Relaxed structures from a DFT study of these cases:
- an N vacancy with added 2 H near the interface of SiO2 on the polar faces of Al0.25Ga0.75N
- an N vacancy near the interface of SiO2 on the polar faces of Al0.25Ga0.75N

They can include metastable forms and reference structures, such as a clean host or a free molecule. Learned potentials proposed many of the starting structures, and made any amorphous part.

A periodic cell (Al20Ga59H8N74O73Si33, charge -1), relaxed in r2SCAN:
267
Lattice="11.4786 0 0 -0.4415 11.4701 0 0.8757 -0.6175 24.9292" pbc="T T T"
N 2.267 8.846 0.401
N 8.462 7.191 0.492
N 4.591 11.064 0.541
N 9.366 4.166 0.643
N 5.399 7.935 0.647
N 6.213 4.904 0.701
N 3.265 5.726 0.675
N 0.123 6.452 0.66
N 1.838 0.422 0.819
N 7.19 1.911 0.818
N 0.996 3.407 0.8
N 10.719 9.571 0.796
N 7.753 10.327 0.793
N 10.338 1.142 0.883
N 4.097 2.712 0.907
Ga 7.997 5.411 1.238
Ga 1.885 7.035 1.228
Ga 10.264 7.721 1.21
Ga 4.063 9.301 1.177
Al 1.015 10.072 1.24
Ga 6.761 0.094 1.308
Ga 3.709 0.86 1.26
Ga 11.116 4.708 1.309
Al 4.988 6.179 1.344
Ga 7.184 8.526 1.29
Al 0.555 1.671 1.414
Ga 8.975 2.401 1.367
Ga 2.747 3.988 1.388
Al 9.451 10.864 1.397
Ga 5.877 3.179 1.457
N 1.06 9.991 3.143
N 3.684 0.875 3.227
N 11.127 4.705 3.25
N 7.993 5.456 3.216
N 4.968 6.227 3.242
N 1.934 7.023 3.207
N 10.238 7.729 3.176
N 7.119 8.496 3.225
N 4.067 9.235 3.166
N 6.735 0.105 3.25
N 0.579 1.671 3.27
N 8.928 2.423 3.303
N 2.764 4.02 3.313
N 9.403 10.81 3.263
N 5.874 3.224 3.361
Ga 1.899 0.343 3.814
Al 5.38 7.999 3.834
Al 2.342 8.771 3.836
Ga 10.741 9.513 3.821
Ga 10.277 1.145 3.888
Ga 7.165 1.891 3.934
Ga 4.084 2.682 3.896
Ga 0.994 3.457 3.918
Ga 9.353 4.218 3.906
Al 6.277 4.986 3.904
Al 3.221 5.765 3.884
Ga 0.131 6.494 3.851
Ga 8.476 7.231 3.862
Ga 7.617 10.29 3.879
Ga 4.529 11.035 3.867
N 1.863 0.352 5.737
N 5.362 8.04 5.736
N 2.362 8.751 5.745
N 10.254 1.141 5.812
N 4.077 2.697 5.817
N 0.958 3.472 5.845
N 6.277 4.982 5.799
N 3.186 5.78 5.784
N 0.153 6.466 5.817
N 8.478 7.249 5.805
N 10.721 9.518 5.755
N 7.567 10.321 5.824
N 4.54 11.03 5.814
N 7.135 1.857 5.863
N 9.399 4.223 5.851
Al 6.699 0.104 6.437
Ga 3.627 0.883 6.378
Ga 0.559 1.645 6.413
Ga 2.748 3.983 6.447
Al 11.141 4.718 6.439
Al 1.892 7.015 6.416
Ga 10.259 7.747 6.421
Ga 7.124 8.508 6.446
Al 4.087 9.28 6.418
Ga 1.015 10.035 6.391
Ga 9.385 10.801 6.381
Ga 8.913 2.409 6.454
Ga 5.848 3.194 6.495
Ga 8.033 5.47 6.497
Ga 4.96 6.265 6.492
N 6.704 0.106 8.316
N 3.533 0.981 8.258
N 0.557 1.616 8.341
N 11.135 4.698 8.323
N 1.899 7.013 8.316
N 4.128 9.255 8.309
N 1.009 10.09 8.324
N 9.386 10.789 8.302
N 8.887 2.396 8.379
N 2.779 3.962 8.39
N 7.986 5.444 8.447
N 10.227 7.758 8.355
N 7.087 8.471 8.404
N 5.819 3.221 8.463
N 5.014 6.261 8.482
Al 1.862 0.376 8.919
Ga 10.244 1.121 8.922
Al 4.053 2.675 8.941
Ga 0.105 6.499 8.943
Ga 7.602 10.282 8.864
Ga 0.993 3.414 8.989
Ga 9.368 4.175 9.014
Ga 2.351 8.83 8.973
Ga 10.725 9.54 8.981
Ga 4.454 11.116 9.032
Ga 7.131 1.843 9.087
Al 6.272 4.967 9.126
Ga 3.222 5.733 9.057
Ga 8.471 7.238 9.067
Al 5.357 8.043 9.117
N 1.884 0.364 10.808
N 10.257 1.143 10.833
N 4.065 2.598 10.822
N 7.733 10.21 10.791
N 0.976 3.34 10.927
N 9.403 4.11 10.934
N 0.157 6.53 10.868
N 2.347 8.793 10.906
N 10.72 9.548 10.914
Ga 3.829 0.619 11.004
N 8.491 7.224 11.014
H 7.049 10.926 11.017
N 7.189 1.835 11.065
N 6.28 4.954 11.106
N 3.171 5.743 11.055
N 5.319 8.085 11.094
Al 1.875 7.045 11.288
Al 0.561 1.56 11.448
Ga 9.443 10.841 11.42
Al 8.972 2.364 11.543
Ga 5.786 3.106 11.508
Ga 11.196 4.702 11.491
Ga 2.736 3.835 11.641
Ga 7.163 8.506 11.605
Ga 1.002 10.093 11.64
Ga 8.146 5.41 11.691
Ga 10.289 7.775 11.682
Ga 4.935 6.243 11.838
Al 3.942 9.212 11.915
O 4.406 10.955 12.221
Ga 6.472 0.534 12.562
O 11.7 1.149 13.101
O 5.548 2.087 13.201
H 2.789 3.799 13.165
O 11.405 5.141 13.239
H 10.405 7.889 13.207
H 0.96 10.103 13.173
O 9.213 2.159 13.26
O 7.376 9.052 13.343
O 8.716 5.306 13.419
O 3.165 8.648 13.393
O 9.081 11.099 13.619
O 5.024 6.213 13.697
Si 10.304 1.154 13.889
Si 7.465 10.564 13.856
Si 10.126 5.236 14.199
Si 5.368 2.402 14.796
Si 3.246 9.02 14.959
O 3.843 2.803 15.069
O 6.492 3.535 15.055
O 4.243 10.298 15.051
O 10.255 3.981 15.224
Si 4.412 6.298 15.189
O 10.199 6.519 15.233
O 3.1 5.304 15.261
O 10.699 1.449 15.434
O 6.904 10.628 15.383
O 5.714 1.125 15.705
O 1.279 3.254 15.652
O 3.899 7.749 15.677
Si 2.794 3.806 15.789
O 1.879 9.325 15.804
Si 5.398 11 15.914
Si 11.196 2.922 15.967
O 8.009 5.416 16.148
Si 7.357 3.932 16.352
O 5.451 6.028 16.431
Si 9.127 6.586 16.421
O 8.673 8.155 16.607
O 10.925 9.599 16.707
O 8.4 2.79 16.821
Si 0.992 9.306 17.157
O 3.175 3.791 17.346
Si 9.486 9.31 17.416
O 5.154 10.563 17.434
O 10.873 2.965 17.57
O 6.322 3.973 17.614
O 8.572 10.631 17.705
Si 5.859 5.498 17.912
O 9.716 6.179 17.88
O 1.07 7.895 17.995
Si 9.352 2.825 18.147
O 1.506 10.491 18.172
Si 3.247 4.57 18.74
O 7.15 6.143 18.705
O 1.958 5.524 18.909
O 4.565 5.516 18.868
O 9.898 8.813 18.908
Si 5.511 -0.441 18.98
O 9.19 1.464 18.985
Si 8.694 5.676 19.039
Si 8.575 -0.023 19.067
O 4.54 0.857 19.107
O 8.901 4.062 19.109
O 7 0.056 19.321
Si 1.504 7.021 19.303
Si 1.74 -0.433 19.695
O 3.371 3.37 19.789
O 4.577 9.725 19.829
O 2.134 1.116 19.919
O 2.769 7.767 19.981
Si 3.605 1.805 20.055
O 11.242 10.818 20.114
Si 10.043 9.752 20.225
O 9.133 6.367 20.424
O 11.78 6.785 20.391
O 8.718 10.653 20.359
Si 3.365 9.085 20.704
O 2.2 10.205 20.744
Si 10.392 7.059 21.164
O 10.262 8.657 21.369
O 4.345 1.878 21.481
O 5.77 -0.268 22.067
O 3.672 8.669 22.249
Si 5.247 1.151 22.58
O 10.239 6.461 22.698
O 6.179 8.627 23.109
O 5.328 4.162 23.202
O 1.552 7.315 23.192
O 6.45 1.931 23.34
O 10.158 1.907 23.343
O 8.772 4.102 23.321
O 11.502 4.217 23.25
O 2.739 4.727 23.291
O 1.527 0.887 23.44
O 7.428 6.258 23.369
O 8.183 -0.561 23.52
O 4.703 6.595 23.486
O 8.755 8.335 23.505
Si 2.68 8.392 23.522
Ga 6.002 10.355 23.502
Ga 1.159 5.574 23.64
O 1.978 9.874 23.612
O 10.318 10.363 23.565
O 4.111 0.657 23.708
Ga 7.011 3.723 23.692
Si 8.978 6.757 23.688
Ga 11.262 0.602 23.839
Si 10.192 3.454 23.757
Si 4.192 5.077 23.805
Si 6.163 7.23 23.8
Si 2.69 -0.047 23.991
Si 8.849 9.863 23.954
H 8.028 1.266 24.722
H 1.896 2.788 24.704
H 11.535 9.039 24.704
H 5.06 2.151 24.825

A periodic cell (Al20Ga59H8N74O73Si33, charge -1), relaxed in r2SCAN:
267
Lattice="11.4786 0 0 -0.4415 11.4701 0 0.8757 -0.6175 24.9292" pbc="T T T"
N 2.275 8.852 0.402
N 8.466 7.197 0.503
N 4.598 11.071 0.527
N 9.377 4.173 0.628
N 0.132 6.459 0.646
N 5.406 7.949 0.637
N 6.223 4.913 0.689
N 3.274 5.734 0.662
N 1.849 0.434 0.811
N 7.2 1.921 0.801
N 1.005 3.414 0.786
N 10.728 9.579 0.787
N 7.764 10.34 0.792
N 10.349 1.147 0.869
N 4.106 2.719 0.889
Ga 8.008 5.413 1.231
Ga 1.893 7.041 1.22
Ga 10.277 7.729 1.203
Ga 4.071 9.31 1.172
Al 1.024 10.084 1.233
Ga 6.769 0.105 1.293
Ga 3.719 0.869 1.251
Ga 11.126 4.717 1.295
Al 4.997 6.188 1.33
Ga 7.191 8.538 1.288
Al 0.565 1.68 1.405
Ga 8.986 2.408 1.35
Ga 5.885 3.187 1.439
Ga 2.757 3.995 1.371
Al 9.464 10.871 1.39
N 1.076 10.003 3.134
N 6.748 0.115 3.233
N 3.697 0.885 3.214
N 11.142 4.721 3.233
N 8.01 5.467 3.202
N 4.983 6.238 3.225
N 1.949 7.036 3.194
N 10.259 7.744 3.165
N 7.135 8.507 3.22
N 4.083 9.246 3.155
N 0.593 1.681 3.26
N 8.942 2.434 3.285
N 5.886 3.234 3.341
N 2.778 4.03 3.294
N 9.421 10.819 3.254
Ga 1.914 0.352 3.808
Ga 0.148 6.509 3.844
Ga 8.501 7.241 3.846
Al 5.395 8.009 3.821
Al 2.359 8.784 3.829
Ga 10.761 9.526 3.817
Ga 10.289 1.156 3.872
Ga 7.177 1.902 3.913
Ga 4.097 2.692 3.881
Ga 1.007 3.472 3.898
Ga 9.37 4.231 3.889
Al 6.294 4.994 3.882
Al 3.233 5.776 3.864
Ga 7.633 10.305 3.865
Ga 4.543 11.047 3.853
N 1.882 0.364 5.731
N 5.386 8.048 5.719
N 2.388 8.766 5.736
N 10.264 1.155 5.795
N 7.148 1.869 5.838
N 4.092 2.709 5.802
N 0.971 3.495 5.821
N 9.421 4.241 5.831
N 6.304 4.989 5.771
N 3.201 5.791 5.758
N 0.178 6.488 5.808
N 8.518 7.261 5.787
N 10.751 9.537 5.751
N 7.59 10.338 5.808
N 4.559 11.043 5.795
Al 6.714 0.118 6.418
Ga 3.651 0.893 6.37
Ga 0.572 1.667 6.376
Ga 8.922 2.431 6.422
Ga 2.762 3.997 6.425
Al 11.16 4.743 6.424
Ga 4.978 6.261 6.449
Al 1.921 7.032 6.412
Ga 10.294 7.771 6.425
Ga 7.16 8.517 6.404
Al 4.113 9.296 6.409
Ga 1.046 10.043 6.403
Ga 9.409 10.812 6.372
Ga 5.865 3.205 6.472
Ga 8.054 5.488 6.476
N 6.72 0.121 8.295
N 3.561 0.992 8.251
N 0.556 1.653 8.294
N 8.886 2.432 8.343
N 11.151 4.737 8.308
N 1.941 7.03 8.307
N 4.189 9.271 8.293
N 1.059 10.102 8.34
N 9.412 10.803 8.299
N 5.837 3.233 8.438
N 2.788 3.975 8.365
N 8.01 5.47 8.426
N 5.038 6.239 8.422
N 10.281 7.801 8.365
N 7.147 8.472 8.351
Ga 7.611 10.29 8.818
Al 1.864 0.414 8.882
Ga 10.244 1.159 8.855
Al 4.068 2.698 8.911
Ga 0.156 6.532 8.945
Ga 1 3.444 8.961
Ga 9.387 4.202 8.988
Ga 3.25 5.74 9.042
Ga 8.53 7.254 9.047
Al 5.423 8.007 9
Ga 2.426 8.842 9.03
Ga 10.784 9.584 9.016
Ga 7.141 1.854 9.064
Al 6.299 4.972 9.098
Ga 4.481 11.121 9.058
N 1.831 0.524 10.73
N 10.21 1.204 10.76
N 4.077 2.642 10.789
N 7.678 10.221 10.753
N 0.95 3.403 10.907
N 9.41 4.14 10.908
N 0.217 6.573 10.875
N 5.546 7.878 10.939
N 2.6 8.659 10.891
Ga 3.767 0.705 10.972
N 7.178 1.826 11.049
N 3.214 5.682 11.049
N 8.593 7.233 10.997
N 10.702 9.656 10.972
H 6.956 10.899 10.975
N 6.32 4.943 11.084
H 4.815 8.533 11.224
Al 1.965 7.03 11.294
Ga 9.356 10.912 11.315
Al 0.495 1.645 11.358
Al 8.948 2.401 11.503
Ga 5.802 3.112 11.477
Ga 11.191 4.764 11.474
Ga 2.735 3.828 11.624
Ga 7.266 8.484 11.572
Ga 8.171 5.431 11.67
Ga 10.375 7.83 11.693
Ga 4.963 6.185 11.827
Ga 0.757 10.495 11.958
Al 2.938 9.7 12.369
O 4.094 11.102 12.378
Ga 6.32 0.499 12.555
O 11.649 0.87 12.948
H 2.731 3.707 13.148
O 5.543 2.127 13.183
O 9.311 2.188 13.2
O 11.369 5.138 13.24
H 10.463 7.922 13.223
O 7.344 9.022 13.313
O 8.681 5.294 13.418
O 2.882 8.525 13.63
O 8.965 11.108 13.627
O 5.016 6.261 13.697
Si 10.287 1.083 13.829
Si 7.374 10.53 13.834
Si 10.091 5.224 14.198
Si 5.347 2.392 14.782
O 3.83 2.799 15.073
O 6.489 3.495 15.073
O 4.159 10.22 15.094
O 10.227 3.966 15.226
O 3.099 5.298 15.23
Si 4.421 6.279 15.2
O 10.161 6.505 15.238
Si 3.164 8.935 15.154
O 10.771 1.428 15.332
O 6.821 10.566 15.363
O 5.657 1.076 15.646
O 1.266 3.262 15.613
Si 2.779 3.811 15.772
O 3.918 7.695 15.813
Si 11.192 2.902 15.925
Si 5.329 10.96 15.91
O 1.848 9.303 16.015
O 8.013 5.36 16.181
Si 7.353 3.879 16.372
O 5.467 5.939 16.42
Si 9.106 6.555 16.441
O 8.62 8.115 16.64
O 8.393 2.723 16.814
O 10.848 9.591 16.755
O 3.13 3.803 17.336
Si 0.887 9.314 17.298
O 5.104 10.572 17.444
O 10.871 2.882 17.53
Si 9.405 9.286 17.452
O 6.323 3.911 17.64
O 8.466 10.592 17.724
Si 5.856 5.44 17.92
O 9.714 6.165 17.897
Si 9.357 2.767 18.132
O 0.97 7.909 18.127
O 1.366 10.527 18.283
Si 3.215 4.564 18.739
O 7.146 6.085 18.718
O 1.939 5.53 18.923
O 4.554 5.48 18.864
O 9.841 8.821 18.946
Si 5.447 -0.423 18.986
O 9.185 1.417 18.988
Si 8.696 5.628 19.045
Si 8.504 -0.041 19.085
O 4.447 0.852 19.101
O 8.923 4.016 19.085
O 6.93 0.099 19.327
Si 1.479 7.006 19.378
Si 1.652 -0.426 19.818
O 3.301 3.358 19.784
O 4.519 9.743 19.836
O 2.76 7.748 20.027
O 2.081 1.111 20.051
Si 3.556 1.805 20.086
Si 9.967 9.741 20.279
O 11.158 10.825 20.254
O 9.13 6.302 20.44
O 8.624 10.622 20.382
O 11.777 6.741 20.476
Si 3.335 9.085 20.734
O 2.141 10.172 20.803
Si 10.365 7.021 21.194
O 10.199 8.616 21.388
O 4.368 1.904 21.47
O 5.779 -0.258 22.054
O 3.683 8.686 22.272
Si 5.257 1.161 22.571
O 10.227 6.444 22.729
O 6.19 8.63 23.087
O 5.336 4.171 23.188
O 11.514 4.215 23.233
O 1.56 7.321 23.192
O 6.458 1.939 23.333
O 10.167 1.909 23.33
O 8.779 4.099 23.306
O 2.748 4.733 23.275
O 1.534 0.888 23.424
O 7.428 6.256 23.372
O 8.185 -0.56 23.516
O 4.708 6.604 23.478
O 8.748 8.335 23.525
Si 2.683 8.397 23.536
Ga 6.003 10.357 23.488
O 10.317 10.364 23.546
Ga 1.167 5.576 23.628
O 1.975 9.876 23.626
O 4.115 0.661 23.688
Si 10.201 3.456 23.741
Ga 7.018 3.733 23.681
Si 8.97 6.759 23.71
Ga 11.269 0.601 23.825
Si 4.199 5.084 23.793
Si 6.166 7.24 23.791
Si 2.696 -0.041 23.985
Si 8.852 9.868 23.955
H 8.038 1.275 24.705
H 1.902 2.794 24.689
H 11.546 9.048 24.695
H 5.07 2.155 24.807

A periodic cell (Al20Ga59H8N74O73Si33, net moment 1 μB), relaxed in r2SCAN:
267
Lattice="11.4786 0 0 -0.4415 11.4701 0 0.8757 -0.6175 24.9292" pbc="T T T"
N 2.272 8.837 0.413
N 8.466 7.181 0.494
N 4.594 11.056 0.553
N 9.37 4.157 0.654
N 6.216 4.894 0.713
N 3.268 5.717 0.686
N 0.128 6.444 0.666
N 5.401 7.926 0.656
N 1.845 0.414 0.832
N 7.192 1.903 0.833
N 1.002 3.397 0.814
N 10.724 9.562 0.807
N 7.754 10.319 0.806
N 10.342 1.135 0.896
N 4.1 2.701 0.922
Ga 8 5.403 1.237
Ga 1.889 7.027 1.229
Ga 10.267 7.711 1.207
Ga 4.066 9.293 1.18
Al 1.02 10.064 1.244
Ga 6.763 0.084 1.314
Ga 3.713 0.85 1.269
Ga 11.121 4.7 1.309
Al 4.991 6.17 1.348
Ga 7.188 8.515 1.289
Al 0.56 1.661 1.423
Ga 8.978 2.393 1.37
Ga 2.752 3.979 1.396
Al 9.455 10.855 1.398
Ga 5.879 3.171 1.467
N 3.688 0.864 3.247
N 7.995 5.447 3.222
N 1.937 7.014 3.215
N 10.24 7.721 3.18
N 7.121 8.487 3.231
N 4.071 9.228 3.18
N 1.064 9.986 3.156
N 6.736 0.095 3.265
N 0.585 1.659 3.285
N 8.931 2.414 3.312
N 2.769 4.007 3.329
N 11.13 4.695 3.256
N 4.97 6.218 3.25
N 9.406 10.802 3.271
N 5.872 3.213 3.378
Ga 1.905 0.334 3.825
Ga 0.132 6.485 3.847
Al 5.383 7.989 3.833
Al 2.344 8.761 3.837
Ga 10.743 9.503 3.817
Ga 10.28 1.136 3.886
Ga 7.168 1.883 3.935
Ga 4.086 2.669 3.909
Ga 0.996 3.448 3.919
Ga 9.355 4.211 3.903
Al 6.279 4.977 3.904
Al 3.223 5.756 3.884
Ga 8.479 7.221 3.858
Ga 7.621 10.279 3.875
Ga 4.532 11.025 3.873
N 5.364 8.029 5.743
N 1.875 0.347 5.766
N 10.258 1.133 5.819
N 4.076 2.676 5.849
N 6.277 4.972 5.805
N 3.187 5.768 5.79
N 0.152 6.458 5.82
N 8.478 7.24 5.807
N 2.362 8.742 5.754
N 10.724 9.511 5.758
N 7.572 10.312 5.83
N 4.545 11.019 5.843
N 7.139 1.85 5.873
N 0.958 3.464 5.853
N 9.4 4.216 5.854
Al 6.716 0.097 6.428
Ga 3.635 0.867 6.396
Ga 0.558 1.64 6.413
Ga 8.919 2.406 6.447
Ga 2.745 3.976 6.446
Al 11.14 4.712 6.435
Al 1.889 7.002 6.409
Ga 10.259 7.739 6.415
Ga 7.128 8.499 6.44
Al 4.085 9.259 6.407
Ga 1.012 10.024 6.39
Ga 9.39 10.792 6.376
Ga 5.854 3.188 6.494
Ga 8.035 5.464 6.493
Ga 4.962 6.252 6.486
N 6.715 0.104 8.329
N 3.564 0.942 8.337
N 0.566 1.608 8.349
N 11.133 4.69 8.322
N 1.895 7 8.314
N 4.12 9.241 8.32
N 1.004 10.083 8.331
N 9.388 10.785 8.302
N 8.889 2.392 8.378
N 2.779 3.947 8.396
N 7.984 5.439 8.447
N 10.223 7.755 8.353
N 7.084 8.465 8.403
N 5.821 3.217 8.473
N 5.011 6.252 8.482
Al 1.844 0.357 8.929
Ga 10.242 1.115 8.917
Al 4.063 2.687 8.948
Ga 0.095 6.492 8.935
Ga 7.617 10.265 8.865
Ga 4.481 11.081 8.908
Ga 0.987 3.412 8.989
Ga 9.367 4.173 9.009
Ga 3.219 5.726 9.05
Ga 2.328 8.809 8.963
Ga 10.716 9.531 8.982
Ga 7.141 1.855 9.085
Al 6.274 4.968 9.125
Ga 8.469 7.231 9.064
Al 5.365 8.023 9.114
N 1.857 0.36 10.825
N 10.242 1.141 10.829
N 4.062 2.622 10.832
N 7.729 10.203 10.792
N 0.967 3.342 10.931
N 9.396 4.111 10.931
N 0.141 6.531 10.859
N 2.326 8.789 10.893
N 10.708 9.551 10.917
N 8.482 7.225 11.011
H 7.032 10.908 11.009
Ga 3.689 0.765 11.135
N 7.181 1.848 11.065
N 6.274 4.961 11.108
N 3.161 5.746 11.05
N 5.312 8.084 11.082
Al 1.856 7.038 11.276
Ga 9.431 10.842 11.436
Al 0.522 1.573 11.452
Al 8.969 2.372 11.542
Ga 5.793 3.129 11.527
Ga 11.18 4.708 11.491
Ga 7.156 8.502 11.606
Ga 2.704 3.878 11.655
Ga 8.146 5.414 11.694
Ga 10.276 7.772 11.685
Ga 0.977 10.065 11.657
Ga 4.928 6.247 11.842
Al 3.927 9.202 11.864
O 4.407 10.992 11.958
Ga 6.505 0.569 12.534
O 11.682 1.14 13.098
O 5.518 2.071 13.195
H 2.797 3.79 13.171
O 11.421 5.155 13.23
H 10.399 7.895 13.207
H 0.95 10.106 13.187
O 9.194 2.149 13.258
O 7.338 9.055 13.344
O 8.735 5.318 13.41
O 3.176 8.723 13.369
O 9.061 11.097 13.606
O 5.009 6.217 13.688
Si 10.29 1.155 13.897
Si 7.447 10.562 13.859
Si 10.143 5.246 14.197
Si 5.369 2.429 14.798
Si 3.262 9.072 14.943
O 6.511 3.551 15.012
O 4.257 10.361 14.989
O 3.848 2.848 15.053
O 10.263 3.975 15.198
Si 4.406 6.323 15.187
O 10.22 6.522 15.23
O 3.087 5.338 15.27
O 10.698 1.452 15.433
O 6.897 10.665 15.38
O 1.282 3.263 15.642
O 3.924 7.796 15.637
O 5.714 1.165 15.722
Si 2.79 3.834 15.795
O 1.908 9.371 15.804
Si 5.389 11.038 15.913
Si 11.2 2.928 15.964
O 8.015 5.436 16.119
Si 7.366 3.952 16.324
O 5.445 6.055 16.422
Si 9.137 6.598 16.413
O 8.694 8.169 16.589
O 10.947 9.609 16.692
O 8.405 2.809 16.797
Si 1.011 9.324 17.158
O 3.172 3.801 17.347
Si 9.509 9.321 17.404
O 5.107 10.571 17.414
O 10.871 2.978 17.561
O 6.316 3.987 17.572
O 8.589 10.639 17.682
Si 5.858 5.508 17.898
O 9.717 6.183 17.871
O 1.093 7.905 17.98
Si 9.347 2.835 18.133
O 1.511 10.503 18.184
Si 3.249 4.578 18.746
O 7.151 6.149 18.686
O 1.961 5.532 18.912
O 4.57 5.52 18.859
O 9.918 8.826 18.896
Si 5.5 -0.438 18.97
Si 8.576 -0.02 19.042
O 9.18 1.471 18.962
Si 8.693 5.681 19.03
O 4.542 0.866 19.112
O 8.892 4.068 19.096
O 6.999 0.046 19.278
Si 1.507 7.033 19.299
Si 1.742 -0.424 19.709
O 3.377 3.377 19.793
O 4.574 9.73 19.824
O 2.136 1.125 19.933
O 2.769 7.775 19.984
Si 3.607 1.812 20.064
O 11.244 10.825 20.127
Si 10.042 9.76 20.219
O 8.715 10.66 20.337
O 9.129 6.372 20.415
O 11.775 6.807 20.379
Si 3.366 9.091 20.708
O 2.204 10.213 20.756
Si 10.386 7.067 21.157
O 10.24 8.664 21.367
O 4.347 1.882 21.492
O 5.777 -0.267 22.069
O 3.677 8.671 22.253
Si 5.249 1.15 22.587
O 10.237 6.46 22.69
O 6.178 8.623 23.123
O 5.334 4.16 23.209
O 1.56 7.307 23.2
O 8.775 4.102 23.336
O 11.503 4.212 23.261
O 2.741 4.713 23.303
O 6.449 1.925 23.356
O 10.158 1.899 23.358
O 7.426 6.251 23.375
O 8.187 -0.566 23.535
O 1.531 0.881 23.457
O 4.699 6.591 23.498
O 8.753 8.327 23.518
Si 2.687 8.385 23.525
Ga 6.005 10.354 23.503
Ga 1.164 5.566 23.641
O 1.982 9.865 23.63
O 10.323 10.353 23.586
O 4.117 0.647 23.717
Ga 7.014 3.716 23.697
Si 8.979 6.747 23.685
Ga 11.265 0.595 23.846
Si 10.195 3.447 23.764
Si 4.194 5.069 23.812
Si 6.162 7.223 23.806
Si 2.696 -0.055 24.001
Si 8.85 9.854 23.963
H 8.027 1.259 24.736
H 1.903 2.776 24.717
H 11.542 9.033 24.715
H 5.066 2.137 24.839
